Formula  Case  Functional  Remark  Result
Si(111), with one H on each top Si atom  etch step (*Si)SiF3 + H2O(g) → *SiH + SiF3(OH)(g) (H2O breaking the last Si-Si back bond; once the site has reacted with 2 HF), 1.15 nm² cell  transition-state theory on HSE06-D3(BJ)//r2SCAN+rVV10  r2SCAN+rVV10 missed its lab check on barriers; a lower path may exist  log10 of the rate per vacant site in s⁻¹ for barrier crossing from the gas phase, 1 Torr and 25 °C -20.9; log10 of the rate per vacant site in s⁻¹ for barrier crossing from the gas phase, 1 Torr and 250 °C -10.9; log10 of the rate per vacant site in s⁻¹ for barrier crossing from the gas phase, 1 Torr and 600 °C -5.5; common logarithm of the elementary-step rate constant in s⁻¹ at 25 °C, referenced to the adsorbed state -14.4; common logarithm of the elementary-step rate constant in s⁻¹ at 250 °C, referenced to the adsorbed state -3.6
a-SiO$_2$ surface, OH coverage 4.1 nm⁻²  etch step (*O)2SiF2 + HF(g) → (*O)SiF3 + *OH (HF breaking the Si-O back bond, with a neighbouring group of the surface as the proton's relay; once the site has reacted with 1 HF), Si site with initial d(Si–F) = 1.57, 1.57 Å and d(Si–O) = 1.61, 1.61 Å, 1.45 nm² supercell  transition-state theory on r2SCAN+rVV10  this method missed its lab check on barriers; a higher saddle may lie on the way; one patch of a glass that a learned potential made; one site of one small amorphous model; the surface is metastable, as it has a lower form  log10 of the rate per vacant site in s⁻¹ for barrier crossing from the gas phase, 1 Torr and 250 °C -8.2; log10 of the rate per vacant site in s⁻¹ for barrier crossing from the gas phase, 1 Torr and 600 °C -4.3; common logarithm of the elementary-step rate constant in s⁻¹ at 25 °C, referenced to the adsorbed state -18.6; common logarithm of the elementary-step rate constant in s⁻¹ at 250 °C, referenced to the adsorbed state -5.8; common logarithm of the elementary-step rate constant in s⁻¹ at 600 °C, referenced to the adsorbed state 1.0